Simulation summary

Task: estimate the DFT-r2SCAN result for MgO<sub>6</sub>SnY<sub>2</sub> (R3, #146).
Answer: elastic constant (C15) 2.2 GPa

Q: What does DFT-r2SCAN give for BeMgO<sub>2</sub> (Pna2<sub>1</sub>, #33)?
A: The vibrational free energy (50 K) is 93 meV/atom, the vibrational free energy (100 K) is 93 meV/atom, the vibrational free energy (200 K) is 89 meV/atom, the vibrational free energy (298 K) is 80 meV/atom, the vibrational free energy (600 K) is 23 meV/atom and the vibrational free energy (1000 K) is -106 meV/atom.

Task: estimate the DFT-r2SCAN result for K2Zr(NH2)6 (R-3c).
Answer: isochoric specific heat at 298 K 1.05 J/(g K)

Task: estimate the r2SCAN+rVV10 result for MnAl2Te4 (I-42m).
Answer: mean phonon frequency (Mn) 158 cm-1, mean phonon frequency (Al) 275 cm-1 and mean phonon frequency (Te) 102 cm-1

Q: What does r2SCAN+rVV10 give for C7H7NO6Zn (C2/c)?
A: The rms displacement at 298 K (Zn, a) is 0.105 Å, the rms displacement at 298 K (Zn, b) is 0.101 Å, the rms displacement at 298 K (Zn, c) is 0.132 Å, the rms displacement at 298 K (C, a) is 0.093 Å, the rms displacement at 298 K (C, b) is 0.095 Å and the rms displacement at 298 K (C, c) is 0.143 Å.

Task: estimate the DFT-r2SCAN result for barium bismuth oxyborate (P2<sub>1</sub>/m, #11) (remark: without LO-TO splitting).
Answer: top optical phonon 925 cm⁻¹

Q: What does DFT-r2SCAN give for ordered Sr<sub>2</sub>CuW<sub>0.5</sub>Mo<sub>0.5</sub>O<sub>6</sub> (P4/m, #83)?
A: The rms displacement at 298 K (Mo, c) is 0.065 Å, the rms displacement at 298 K (Mo, perpendicular to c) is 0.061 Å, the rms displacement at 298 K (O, c) is 0.105 Å and the rms displacement at 298 K (O, perpendicular to c) is 0.091 Å.

Task: estimate the DFT-HSE06 result for magnesium arsenate (P2<sub>1</sub>/c, #14).
Answer: electronic permittivity 2.55, refractive index 1.60, birefringence 0.037, reflectance below the gap 0.053 and electronic polarisability 14.0 Å³ per formula unit